compound & space group & system & theory & remark & result \\
\hline
CsNaHfTe$_{3}$ & Cmcm, #63 & - & DFT-r2SCAN & - & high-frequency dielectric constant ε$_{∞}$ (r2SCAN) 8.32 \\
Sr$_{4}$GaON$_{3}$ & Pbca, #61 & - & DFT-r2SCAN & - & E$_{form}$ -1.22 eV per atom \\
Mg$_{2}$ZnS$_{3}$ & Cmc2$_{1}$, #36 & - & r²SCAN+rVV10 & - & volume per atom 21.4 Å³ per atom \\
(110) type-I clathrate Ge$_{19}$Sb$_{4}$I$_{4}$ surface & - & - & DFT-r2SCAN & may be polar & surface energy 0.73 J/m² \\
AgMgGaTe3 & Cm & - & DFT-HSE06 & - & calculated band gap E$_{g}$ 1.06 eV \\
HgBeSe2 & I-42d & temperature: 300, bands: hse06, carriers: electrons, doping: 19 & phonons at Γ and the response to a field (r²SCAN) & - & low-frequency dielectric constant used as input to AMSET 15.5; effective phonon energy for polar optical scattering 16 meV \\
La$_{3}$BiO$_{6}$ & R-3, #148 & - & DFT-r2SCAN & - & density 6.61 g/cm^3; energy relative to competing phases 56 meV atom⁻¹; E$_{coh}$ 6.17 eV per atom \\
Zn$_{5}$Te$_{4}$S & P3m1, #156 & - & DD-RSH-CAM with spin-orbit coupling & - & offset of the lowest direct gap above the band gap calculated with DD-RSH-CAM 0.00 eV \\